Calculated properties

r2SCAN meta-GGA gives a manganese dopant on an iron site (Mn_Fe) in IrFeV6 (space group Pm-3) (1 in 4) a density of states within about 0.4 eV of the Fermi level of 0.732 states/eV per atom.
r2SCAN meta-GGA predicts that the MoW2 (0 0 1) surface (space group Cmcm) (4.5 Å film) has a mean distance to the nearest neighbour of 2.586 Å, a distance between the film's outermost nuclei of 2.132 Å and a shortest distance between two atoms of 2.585 Å.
r2SCAN meta-GGA predicts that the Al2NiSr (11-20) surface (space group R3m) (10.5 Å film) (remark: doubtful) has a density of states within about 0.2 eV of the Fermi level of 0.543 states/eV per atom.
r2SCAN meta-GGA gives a lead dopant on a titanium site (Pb_Ti) in B11 AgTi (1 in 16) a substitution energy of 0.8 eV.
DFT (PBEsol) gives Ni5Mn (space group Cmmm) a net magnetic moment of 1.0 μB per atom.
r²SCAN-L predicts that CuRu2PtZn (space group C2/c) has a density of states within about 0.4 eV of the Fermi level of 1.081 states/eV per atom.
r2SCAN meta-GGA predicts that PtSrSb (space group P-6m2) has a density of states within about 0.2 eV of the Fermi level of 0.476 states/eV per atom and a mean Fermi velocity of 6.428 10⁵ m/s.
r²SCAN+D3(BJ)-ATM predicts that the (010) surface of V5Si (space group Cmmm) (6.1 Å film) has a density of states within about 0.2 eV of the Fermi level of 1.521 states/eV per atom.
r²SCAN+rVV10 predicts that Cd2MgO3 (space group Cc) has a volume of 14 Å³ per atom.
r2SCAN meta-GGA gives a neutral vacant zirconium site (Va_Zr) (site 2 of 2) in Pd12Zr3Mg (space group P4/mmm) (32-atom cell) a density of states within about 0.4 eV of the Fermi level of 0.595 states/eV per atom.
r²SCAN+D3(BJ) predicts that a neutral vacant palladium site (Va_Pd) in PdNaKS2 (space group Cmc21) (50-atom cell) has a largest spin moment on one atom of 0.240 μB.
r2SCAN meta-GGA gives the PdZrHfMg (1 1 0) surface (space group P4mm) (6.9 Å film) a surface energy of 1.7 J/m².